With transition-state theory on PBEsol with r²SCAN+rVV10's prefactor, we obtain for one Pt adatom on 4H-polytype SiC(0001) with every top Si capped by one H (remark: the same calculation in r2SCAN+rVV10 missed its lab check on barriers; it has partly or wholly broken a bond of the surface) a rate per path of hopping in the easiest direction (25 °C) of 8.2e+06 s⁻¹, a rate per path of hopping in the easiest direction (100 °C) of 1e+08 s⁻¹, a rate per path of hopping in the easiest direction (250 °C) of 1.7e+09 s⁻¹ and a rate per path of hopping in the easiest direction (400 °C) of 8.4e+09 s⁻¹.
With r²SCAN on HSE06 geometries, we obtain for silicon incorporated on the aluminum sublattice next to zirconium incorporated on the aluminum sublattice (SiAl–ZrAl) in alpha-aluminum(III) oxide (R-3c, No. 167) (charge -1, spin 1/2, about C1 symmetry, nucleus: Al with 6 O at 1.71 to 2.15 Å, 3.38 Å from the atom with the most spin) (remark: this charge is never the stable one; the isotropic part lacks core polarization) an isotropic ²⁷Al hyperfine coupling a of 19.1 MHz and an axial ²⁷Al hyperfine coupling b (A∥ = a + 2b) of 1.06 MHz.
With PBEsol on HSE06 geometries, we obtain for fluorine incorporated on the oxygen sublattice next to fluorine incorporated on the oxygen sublattice (FO–FO) in rutile titanium(IV) oxide (P42/mnm, No. 136) (charge +1, spin 1/2, about C1 symmetry, nucleus: Ti with 6 O at 2.01 to 2.04 Å, with the most spin) (remark: hardly checked against measurements for such a metal; this charge is never the stable one; much of the isotropic part may be the PAW potential's error; the orbital term is left out, and may be large) an isotropic ⁴⁷Ti hyperfine coupling a of 12.0 MHz.
With r2SCAN meta-GGA, we obtain for the P-4m2 phase of GaAlAs2 in which cadmium substitutes for 12.5% of the aluminum atoms (1.4×10²¹ dopants per cm³) (periodically doped ordered alloy, neutral impurities, r2SCAN cell parameters from before doping, excluding SOC) (remark: not checked against measurements) an energy of the conduction valley at Γ relative to the band edge (undoped host) of 0.074 eV, a change on doping in the energy of the conduction valley at Γ relative to the band edge of -0.030 eV, an energy of the conduction valley at 0.94 of the way from Γ to M relative to the band edge (undoped host) of 0.303 eV and a change on doping in the energy of the conduction valley at 0.94 of the way from Γ to M relative to the band edge of 0.054 eV.
Calculations on an ordered monolayer of the carboxylic acid C12H22O2 (R-COOH → RCOO* + ½ H2, R = undec-10-enyl) on Pt(111) (clean surface) (1-molecule cell, 3.75 molecules/nm²) with r²SCAN+rVV10 on rev-vdW-DF2 geometries (remark: not checked against measurements) yield a reaction energy per molecule (from the uncoated surface and the gas, negative if favourable) of -1.16 eV and a work function of the uncoated surface of 5.84 eV.
Calculations on Ti-doped In2O3 (Ia-3, 4.8×10²⁰ cm⁻³, 1.56% of In sites substituted) (uncharged dopants in a regular array, each next to 6 oxygen atoms, r2SCAN lattice as before doping, point symmetry 2 at the dopant, SOC ignored) with r2SCAN meta-GGA (remark: not checked against measurements; another form is close in energy, and other methods may prefer it) yield a Fermi level above the conduction band edge (undoped host with as many electrons in jellium) of 0.846 eV.
With r2SCAN meta-GGA, we obtain for an O atom (bonded to 4 Zn; 2.89 Å from the defect) at an O vacancy holding two H (charge +2; as one H on metal and a hydroxyl; the missing O was bonded to 1 In, 1 Ga and 2 Zn; nearest metals Ga at 1.9 Å, Zn at 2.0 Å, In at 2.6 Å, Ga at 3.3 Å and Zn at 3.5 Å) in amorphous 1:1:4 indium-gallium-zinc oxide (remark: not checked against measurements; a learned potential made the glass; the structure isn't a minimum in HSE06; without the cell's charged background, about 0.2 eV higher per unit of positive charge; with the core hole its sign may differ) an initial-state O 1s binding-energy shift (relative to its element's mean in the defect-free film) of 0.21 eV and an initial-state O 1s binding-energy shift (relative to the same atom without the defect) of 0.26 eV.
With LC-ωPBE-D3(BJ)/SMD//B3LYP-D4, we obtain for the rupture of the Si–N linkage upon H2PO4⁻ attack on Si(NH2)2(OH)–NH2 (a molecular model of silicon nitride) in aqueous media (plus 3 explicit H2O, etchant conc. 1 M, proceeding associatively) (remark: this method missed its lab check) a Gibbs energy of the reactant complex relative to the separated reactants (25 °C) of 3.5 kJ/mol, a Gibbs energy of the first transition state relative to the separated reactants (Si-O forms, 25 °C) of 22.1 kJ/mol, a Gibbs energy of the intermediate relative to the separated reactants (adduct, 25 °C) of -31.8 kJ/mol, a Gibbs energy of the second transition state relative to the separated reactants (Si-N breaks, 25 °C) of -13.8 kJ/mol and a Gibbs energy of the product complex relative to the separated reactants (25 °C) of -77.7 kJ/mol.
With LAK on r²SCAN geometries, we obtain for an In atom (with a share of the trapped electrons; neighbours O at 2.16, 2.33, 2.41 and 2.51 Å; nearest metal In at 2.86 Å; 2.0 Å from the defect) at an O vacancy holding one H (charge -1; as H on metal; the missing O was bonded to 3 In and 1 Zn; nearest metals In at 2.0 Å, In at 2.0 Å, Zn at 2.3 Å, In at 2.5 Å and In at 3.7 Å) in amorphous 5:1:3 indium-gallium-zinc oxide (remark: such values missed their lab check, which had only other elements; a learned potential made the glass; it may ionize in a larger cell; metals trap two of the electrons, and in HSE06 such forms are almost never as stable as charge +1) a quadrupole coupling C_Q of ¹¹⁵In of -329 MHz and a field-gradient asymmetry η of 0.53.
With rev-vdW-DF2, we obtain for subsurface interstitial O under the Mo/Si-terminated tetragonal MoSi2(110) surface (5.6 O/nm² adlayer (3 per cell), weakest-bound atom placed in its most stable position 2.15 to 4.3 Å beneath the surface, all others adsorbed) a largest displacement of a host atom (in the cell, from all its O atoms together) of 0.45 Å and a strain energy of the host lattice (in the cell, from all its O atoms together) of 2.17 eV.
With r2SCAN meta-GGA, we obtain for decohesion between adjacent (0001) planes in elemental silicon (P63/mmc, No. 194) (hexagonal diamond, interplanar spacing at the cut 2.37 Å) (remark: on a k-mesh that may miss the band edges) a calculated band gap (at a rigid opening of 0.15 Å) of 0.67 eV, a calculated band gap (at a rigid opening of 0.3 Å) of 0.70 eV, a calculated band gap (at a rigid opening of 0.45 Å) of 0.70 eV, a calculated band gap (at a rigid opening of 0.6 Å) of 0.62 eV, a calculated band gap (at a rigid opening of 0.8 Å) of 0.50 eV and a calculated band gap (at a rigid opening of 1.05 Å) of 0.32 eV.
With harmonic transition-state theory on optB88-vdW//rev-vdW-DF2, we obtain for the reaction MoH2Cp2* → MoH2(cyclo[CCHCHCHCH])(Cp)* + H* on Mo(321) precovered with 10.8 O per nm² (surface cell area 1.67 nm²) (remark: the same calculation in rev-vdW-DF2 missed its lab check on clean surfaces' barriers; the barrier may be too low, as DFT didn't follow the whole path; the path may rise further; only an estimate, as no saddle converged; may be too fast, as any rise to the separated fragments isn't counted) a log10 of the reaction probability per collision from the gas (300 °C, if the layer doesn't block it) of 0.0.
Calculations on Ir(hfac)(CO)2 adsorbed on Ir(111) precovered with 23.0 B per nm² (1.61 nm² cell, hfac: hexafluoroacetylacetonate) with optB88-vdW//rev-vdW-DF2 (remark: the same calculation in rev-vdW-DF2 missed its lab check on clean surfaces; the surface itself rearranges; the layer rearranges into a higher form than its reference, and a lower one may exist; the layer has a lower arrangement that the search missed; the search may have missed a lower arrangement of the layer) yield an adsorption energy (negative if bound) of -3.73 eV and a change in adsorption energy from the clean surface (positive if weaker) of -0.89 eV.
With RPBE at r²SCAN's lattice, we obtain for aluminum incorporated on the zinc sublattice next to tin incorporated on the zinc sublattice (AlZn–SnZn) in zincite (zinc monoxide) (defect charge +1, Cs point symmetry) (remark: the structure may be metastable in r2SCAN) a mean distance from Al to 4 O neighbours (for the defect's Al) of 1.782 Å.
With ωB97X-D3(BJ), we obtain for the pre-reactive complex for the protonolysis reaction W(OH)3Cl3 + H2O → W(OH)4Cl2 + HCl in the gas phase (singlet spin state) a W-Cl distance (bond that the reaction breaks) of 2.42 Å, a W-Cl Mayer bond order (bond that the reaction breaks) of 0.80, a H-O distance (bond that the reaction breaks) of 0.98 Å, a H-O Mayer bond order (bond that the reaction breaks) of 0.95, a W-O distance (bond that the reaction forms) of 3.88 Å and a W-O Mayer bond order (bond that the reaction forms) of 0.02.
With collision theory for hard spheres 5 Å across, we obtain for Sb(N(CH3)2)3(g) + HI(g) → Sb(N(CH3)2)2I(g) + HN(CH3)2(g) (remark: not checked against measurements; no saddle was found, and the real rate may be far lower) a log10 of an upper bound on the rate constant in cm³ molecule⁻¹ s⁻¹ (100 °C, high-pressure limit) of -9.6, a log10 of an upper bound on the rate constant in cm³ molecule⁻¹ s⁻¹ (200 °C, high-pressure limit) of -9.6, a log10 of an upper bound on the rate constant in cm³ molecule⁻¹ s⁻¹ (300 °C, high-pressure limit) of -9.5 and a log10 of an upper bound on the rate constant in cm³ molecule⁻¹ s⁻¹ (400 °C, high-pressure limit) of -9.5.
With DFT (PBEsol), we obtain for the band of the O-H stretch of hydrogen-bonded OH bonded to Si (the highest in wavenumber of 3 such; one mode per cell) at the reacting site after the step O-H* + SiMe3(OMe) → O-SiMe2(OMe)* + CH4 on amorphous SiO2 surface model (OH coverage = 4.1 nm⁻²) (cell area 1.5 nm²) (remark: such values missed their lab check in r2SCAN+rVV10; one small patch, and a learned potential made the glass; the product may have lower forms) a harmonic wavenumber of 3176 cm-1.
With LAK on r²SCAN geometries, we obtain for a Ga atom (bonded to 5 O; 3.31 Å from the defect) at interstitial H (charge -1; as H on metal; nearest metals Ga at 1.6 Å, Zn at 1.8 Å, Ga at 3.1 Å, In at 3.2 Å and Ga at 3.3 Å) in amorphous 1:3:2 indium-gallium-zinc oxide (remark: such values missed their lab check; a learned potential made the glass; usually not the lowest form at this charge) a quadrupole coupling C_Q of ⁷¹Ga of 15.5 MHz.
With DFT (PBEsol), we obtain for orthorhombic antipolar Hf0.5Zr0.5O2 (space group No. 61, Pbca) containing strontium on 3.12% of its cation sites and charge-balancing oxygen vacancies on 1.56% of its O sites (in-plane cell vectors of the polar phase's (001) plane scaled by -3% biaxial strain, own orientation of lowest energy, one special quasi-random Zr16Hf15SrO63 cell) (remark: not checked against measurements) an energy relative to the polar Pca21 film of -82.5 meV per formula unit.
Calculations on the etch step *AsH + HCl(g) → Cl (on 1 In) + *AsH-H (HCl splitting its H-Cl bond; once the site has reacted with 1 HCl) on adsorbate-free In0.5Ga0.5As(110) (1.46 nm² surface cell) with r²SCAN+rVV10 (remark: the alloy is an ordered stand-in) yield a zero-point correction to the activation barrier (from the adsorbed state) of -0.07 eV, a zero-point correction to the transition-state energy (relative to the separated reactants) of -0.05 eV, a zero-point correction to the adsorption energy before reaction of 0.02 eV and a zero-point correction to the reaction energy (from the separated reactants to the product) of 0.03 eV.
With r²SCAN + a Boltzmann size-effect model, we obtain for Cu2Lu (Imma, No. 74) (single-crystalline, (010) top surface, I ∥ [100], specularity parameter p = 0 at all surfaces) (remark: not checked against measurements; its bulk resistivity comes from a calculation that missed its lab check) a thin-film resistivity at 295 K (5 nm thick) of 17.2 μΩ cm, a thin-film resistivity at 295 K (10 nm thick) of 15.0 μΩ cm and a thin-film resistivity at 295 K (20 nm thick) of 13.9 μΩ cm.
Calculations on antipolar Hf0.5Zr0.5O2, orthorhombic, SG 61 (Pbca) (in-plane cell vectors of the polar phase's (011) plane scaled by +2% biaxial strain, own orientation of lowest energy, one special quasi-random Hf16Zr16O64 cell) with HSE06 on r²SCAN+rVV10 geometries (remark: not checked against measurements) yield a highest filled level relative to the polar Pca21 film's (aligned at the anions) of -0.08 eV and a lowest empty level relative to the polar Pca21 film's (aligned at the anions) of -0.20 eV.
With r²SCAN+rVV10, we obtain for a Mo atom (bonded to 6 F, and to As of the surface) of intact adsorbed MoF6 on bare GaAs (110) substrate (adsorbate coverage of 0.74 per nm²) a shortest bond length Mo-F of 1.84 Å, a longest bond length Mo-F of 1.98 Å, a bond length Mo-As (to the surface) of 2.86 Å and a height above the adsorbate-free surface's top heavy atom of 2.0 Å.
Calculations on cobalt incorporated on the barium sublattice (CoBa) in rhombohedral barium metatitanate (under the most favourable growth conditions for the dopant, Δμ_Co = 0 eV and Δμ_Ba = -4.46 eV relative to the elemental phases) with r²SCAN with HSE06 band edges (remark: not checked against measurements) yield a formation energy with Fermi level at valence band top (charge +3) of -0.81 eV, a formation energy with Fermi level at valence band top (charge +2) of -1.24 eV, a formation energy with Fermi level at valence band top (charge 0) of 1.69 eV and a formation energy with Fermi level at valence band top (charge -1) of 5.08 eV.
Calculations on the aqueous cleavage of the Si-O bond of Si(OH)3-OH by water (helped by NH4⁺) (3 additional explicit waters, etchant concentration 1 mol/L, associative mechanism, alternative to the lowest-energy path located) with LC-ωPBE-D3(BJ)/SMD//B3LYP-D4 (remark: this method missed its lab check) yield a Gibbs energy barrier at 25 °C (largest rise from the reactants or any minimum reached first) of 89.4 kJ/mol.
Calculations on the ligand transfer Cl* + CF3COOH → CF3COO* + HCl, which hands CF3COO to a top Hf atom (originally bonded to 4 O and 3 Cl) on chlorinated monoclinic HfO2(-111), with 9.2 Cl per nm² (1.31 nm² cell) with ωB97M-V//r²SCAN+rVV10 (remark: not checked against measurements; a far lower form of the product probably exists; includes the strain of a crowded layer) yield a reaction energy (from the separated reactants to the adsorbed products, before desorption) of -0.26 eV.
Calculations on the reaction Hf(cyclo[CCHCHCHCH])CpCl2* → HfCpCl2* + cyclo[CCHCHCHCH]* on Hf/N-terminated HfN(100) with harmonic transition-state theory on optB88-vdW//rev-vdW-DF2 (remark: the same calculation in rev-vdW-DF2 missed its lab check on barriers; the saddle is mainly another motion than the bond's breaking) yield a log10 of the forward rate constant in s⁻¹ (200 °C) of -0.4, a log10 of the forward rate constant in s⁻¹ (300 °C) of 1.9, a log10 of the forward rate constant in s⁻¹ (400 °C) of 3.5 and a log10 of the backward rate constant in s⁻¹ (300 °C, per site at unit coverages) of 5.3.
Calculations on copper incorporated on the yttrium sublattice (CuY) in cubic yttrium sesquioxide (Y sublattice position coordinated by 6 O atoms, mean separation 2.28 Å, total spin magnetization 1 μB (charge state +1), 2 μB (charge state 0), metastable state of the +1 defect) with r2SCAN meta-GGA (remark: may be a broken-symmetry spin state; such values missed their lab check) yield an effective phonon energy (charge +1, along the +1/0 configuration coordinate) of 35 meV, a relaxation energy (charge 0, from the geometry of charge +1) of 0.89 eV, a Huang Rhys factor (charge 0, from the geometry of charge +1) of 21, an effective phonon energy (charge 0, along the +1/0 configuration coordinate) of 35 meV and an emission width at 0 K (electron capture at charge +1) of 0.51 eV.
Calculations on the aqueous cleavage of the Si-N bond of Si(SiH3)2(NH2)-NHSiH3 (a cluster model of silicon-rich nitride) by water (helped by H3PO4) (3 further explicit waters, etchant at 1 mol/L, associative path) with ωB97M-V/SMD//B3LYP-D4 (remark: this method missed its lab check; probably overstates the barrier, as another protonated group would leave first; ωB97M-V's Si-N barriers are far below those from measured etch rates) yield a gas-phase electronic part of the Gibbs energy barrier at 25 °C of 103.1 kJ/mol, a continuum solvation part of the Gibbs energy barrier at 25 °C of -70.9 kJ/mol, a zero-point part of the Gibbs energy barrier at 25 °C of 0.3 kJ/mol, a thermal enthalpy part of the Gibbs energy barrier at 25 °C of -3.6 kJ/mol and an entropic (-TΔS) part of the Gibbs energy barrier at 25 °C of 8.0 kJ/mol.
Calculations on Nb on Zr's site in monoclinic ZrO2 (P21/c) (net spin 0 μB at charge +1 and 1 μB at charge 0) with DD-r²SCAN yield a mass-weighted displacement ΔQ between the charge states (+1/0) of 1.25 amu^½ Å and a largest displacement of an atom between the charge states (+1/0) of 0.12 Å.
Calculations on a C atom (in C16H40N4Ta, which has no bond to the surface; bonded to 2 H, N and C; one of 6 alike) of reacted Ta(NtBu)(NEt2)3 (turned into C16H40N4Ta (with H from the slab, with no bond to the surface)) on Ru(0001) with 1 ML of H in fcc sites (adsorbate coverage of 0.63 per nm²) with RPBE ΔSCF on r²SCAN+rVV10 geometries (remark: its lab check passed, but had no case like this; other products may be lower; the hole is probably overscreened in this small cell; a charge-transfer final state, so the main line may lie higher) yield a core-level C 1s binding energy (from the Fermi level, calibrated to one measured line) of 286.96 eV.
With RPBE + harmonic transition-state theory on rescaled r²SCAN geometries and vibrations, we obtain for interstitial oxygen diffusion in N3Nb4 (I4/mmm, No. 139) (stable site: O in place of N, N pushed out, fastest path inside the (001) plane, 1 bar partial pressure of O2, dilute, no compound forming) (remark: not checked against measurements; the lowest interstitial has a host atom off its site, which may take a high barrier to reach; in the undisturbed crystal it would dissolve less, bind to vacancies more strongly and perhaps move faster; one saddle of the network is mostly a move of host atoms, with an assumed prefactor; a lower path may have been missed; reaching this path from the most stable site may cost more; beyond the dilute limit, so only a formal value) a log10 of the permeability in atoms/(m s) (100 °C) of 2.4, a log10 of the permeability in atoms/(m s) (400 °C) of 9.3 and a log10 of the permeability in atoms/(m s) (800 °C) of 12.6.